Pt3PdSi4 in Pm, +3.6% biaxial strain in the (100) plane / GGA-PBEsol / distance from palladium to the furthest atom in its first coordination sphere 3.005 Å / strain perpendicular to the (100) plane -3.159 %
Pd<sub>2</sub>GeIn in C222, under 10 GPa pressure / r²SCAN / distance from palladium to the furthest atom in its first coordination sphere 2.909 Å / volume change -7.432 %
PdNiSi<sub>2</sub> in Pmn2<sub>1</sub>, (010) plane strained biaxially by +2% / LDA / distance from palladium to the furthest atom in its first coordination sphere 2.836 Å / strain perpendicular to the (010) plane -1.694 %
IrPdGeSi in Pm, (100) plane strained biaxially by -2.4% / LDA / distance from palladium to the furthest atom in its first coordination sphere 2.982 Å / strain perpendicular to the (100) plane 2.229 %
Pd<sub>2</sub>SiGe in P2<sub>1</sub> / GGA-PBE (remark: doubtful) / distance from palladium to the furthest atom in its first coordination sphere 3.147 Å
HfPdSi in Pnma, under 15 GPa pressure / GGA-PBE / distance from palladium to the furthest atom in its first coordination sphere 3.049 Å / volume change -7.278 %